| Crystal | Symmetry | System | Theory | Remark | Result |
|---|---|---|---|---|---|
| ZrCl₄ on fluorinated cubic bixbyite Y₂O₃(111) at 9.3 F nm⁻² | - | 0.52 intact molecules per nm² | ωB97M-V//r²SCAN+rVV10 | not checked against measurements; one of several forms of this termination | adsorption energy (negative if bound) -2.86 eV |
| Cu(iPr-amd) adsorbed on Al/Cu-terminated θ-CuAl2(101) | - | iPr-amd: N,N'-diisopropylacetamidinate | RPBE//rev-vdW-DF2 | the same calculation in rev-vdW-DF2 missed its lab check on binding energies | harmonic free energy of adsorption at 10 Pa (200 °C) -1.02 eV; harmonic free energy of adsorption at 10 Pa (300 °C) -0.69 eV; harmonic free energy of adsorption at 10 Pa (400 °C) -0.37 eV |
| ZrC | Fm-3m | pure shear stress on the (001) plane in the [110] direction | DFT-r2SCAN | - | strain normal to the plane (at 1.4% shear strain) 0.0 %; strain normal to the plane (at 3.5% shear strain) 0.0 %; strain normal to the plane (at 7% shear strain) 0.1 %; strain normal to the plane (at 10.5% shear strain) 0.3 %; strain normal to the plane (at 14% shear strain) 0.6 %; strain normal to the plane (at 17.5% shear strain) 1.0 % |
| bare (111)-oriented silver surface | - | ordered monolayer of the phosphonic acid C12H27O3P (R-PO(OH)2 → RPO3* + H2, R = dodecyl), molecular coverage 3.97 nm⁻², 2 per periodic cell | BEEF-vdW on rev-vdW-DF2 geometries | not checked against measurements | reaction energy per molecule (from the uncoated surface and the gas, negative if favourable) -0.11 eV; work function of the uncoated surface 4.67 eV |
| rhombohedral perovskite LaAlO₃ | - | Mg_Al-Hᵢ complex, charge -2, C1 symmetry, local vibrational mode: the 2nd highest of 3 | DFT-r2SCAN | may depend on the cell's size and k-points | harmonic wavenumber 1170 cm-1; harmonic wavenumber (D in place of the defect's H) 856 cm-1 |
| monoclinic ZrO2 | P21/c | F on O's site next to Ga on Zr's site, charge +1, spin 1/2, on the O site with 3 Zr at a mean 2.09 Å, about C1 symmetry, nucleus: Zr with 7 O at 2.03 to 2.30 Å, 2.3 Å from the atom with the most spin | DFT-HSE06 | a lower, rearranged state exists; the isotropic part is numerically unsure by about 3 MHz; the isotropic part lacks core polarization | principal ⁹¹Zr hyperfine value (smallest in size) 7.52 MHz; principal ⁹¹Zr hyperfine value (middle in size) 8.15 MHz; principal ⁹¹Zr hyperfine value (largest in size) 9.40 MHz |
| Y₂Si₂O₇ in the amorphous state | - | reaction Si-O + NH3 → Si-NH2 + H-O of one molecule with one Si-O bond, one reaction site chosen for a low transition state: 1.61 Å bond, attacked Si 4-fold coordinated by O, leaving O linked to 1 Si and 2 Y, making angles of 120° and 130° with the bond | PBE0-D3(BJ) on r²SCAN+rVV10 geometries | a learned potential made the glass; the attacked bond doesn't fully break | calculated gap of the cell at Γ (in the product) 6.84 eV |
| dissociation of adsorbed SiFCH₃ into adsorbed SiCH₃ and F on the Si/Ti-terminated Ti₅Si₃(0001) surface | - | - | r²SCAN+rVV10//rev-vdW-DF2 | not checked against measurements; run without spin, with rev-vdW-DF2's change with spin added; the program warned about an electronic state | reaction energy (each species adsorbed separately) -0.96 eV |